Simulation summary

Formula; Symmetry; Theory; Result
arsenopyrite-type RuSbS; -; HSE06; "hole Fermi surface complexity factor (HSE06) 2.1; HSE06 hole effective mass along the lightest direction 0.44 mₑ; mh* in the heaviest direction (HSE06) 1.61 mₑ; minimum same-k energy spacing between the topmost valence band and the next near the valence band maximum in HSE06 0.05 eV; assured hole Fermi surface complexity factor (HSE06) 2.1; assured DOS mass md* for holes from HSE06 1.11 mₑ"
Li6CdPb; R-3m; r2SCAN+rVV10; net magnetization 0.00 Bohr magnetons per atom
LiLaSb; P-6m2; r2SCAN+rVV10; B0 54 GPa
Y3Ge5; Fdd2; r2SCAN; net magnetization 0.00 Bohr magnetons per atom